Simulation summary

Q: What does Boltzmann equation in r²SCAN give for γ-Ca2O4Si (Pnma, No. 62)?
A: The coherence fraction κC/(κP + κC) at 300 K from r2SCAN BTE calculations is 5.75 %, the ratio of κL in the most conductive direction to that in the least conductive at 300 K (Boltzmann transport, r²SCAN) is 1.70, the minimum over directions of the lattice thermal conductivity κl at 300 K from r2SCAN Boltzmann transport is 5.24 W/m-K, the ⟨Γ/ω⟩ (phonon BTE, r2SCAN, 300 K) is 1.45 % and the avg. lattice thermal conductivity (LTC) at 300 K with the r2SCAN meta-GGA is 7.42 W/m-K.